Computed values

formula	space group	theory	remark	result
BiYK₂S₄	P2/m	PET-OMAD-S (machine-learned potential)	-	lowest optical phonon at the zone centre (negative if imaginary) 60.61 cm⁻¹
NaRbH₂I₄	I222	MACE-MPA-0 (machine-learned potential)	-	lowest optical phonon at the zone centre (negative if imaginary) 28.75 cm⁻¹
TaTi₃Si₂	Cmmm	SevenNet-l3i5 (machine-learned potential)	-	formation energy -0.53 eV per atom
PtMoTe₄	P3̄m1	rVV10	doubtful: the cell is unstable against strain in DFT	elastic constant C11 30.64 GPa; elastic constant C12 -29.14 GPa; elastic constant C13 29.68 GPa; elastic constant C33 45.65 GPa; elastic constant C44 23.48 GPa